DFT results

When NaSr$_{5}$Tl$_{6}$ (space group Immm, orthorhombic) is calculated with r²SCAN, the volume is 32.4 Å³/atom.
When scheelite-type praseodymium arsenate is calculated with r²SCAN, the volume is 13.0 Å³/atom.
We ran r²SCAN on Hf$_{5}$Te (space group C2/m, monoclinic) (spin-unpolarized) and found that its volume is 22.2 Å³/atom.
When orthorhombic scandium molybdate is calculated with HSE06, the volume is 18.4 Å³/atom.